HSEsol gives a (110) slab of Cs2 H6 Na1 Sc1 (thickness ≈ 9 Å, Br substituted for the outermost H) an E$_{vac}$ − E$_{VBM}$ of 5.4 eV. HISS predicts that Br1 Cl5 Cs2 Ge1(100) surface (I4mm) (11.0 Å thick film) has an E$_{vac}$ − E$_{VBM}$ of 8.1 eV. HSE06 gives the (001) surface of HfTi2GeO8 (Immm) (9.8 Å film) an E$_{vac}$ − E$_{VBM}$ of 8.0 eV. HSE06 gives the (11-20) surface of O3-NaTiS2 (R-3m) (6.9 Å film) an E$_{vac}$ − E$_{VBM}$ of 3.9 eV. MGGAC gives a nanosheet of Ca1 Mg1 P2 Se6 (R3) (N = 3 layers) an E$_{vac}$ − E$_{VBM}$ of 6.9 eV. r2SCAN gives In1 N2 Sc1(100) surface (Pmma) (11.3 Å thick film) an E$_{vac}$ − E$_{VBM}$ of 3.9 eV. PBEsol+D3 predicts that a nanosheet of In1 O3 Sb1 (R-3) (N = 3 layers) has an E$_{vac}$ − E$_{VBM}$ of 5.3 eV. r2SCAN gives a nanosheet of Ga3 S1 Se1 Te1 (remark: doubtful) an E$_{vac}$ − E$_{VBM}$ of 5.5 eV.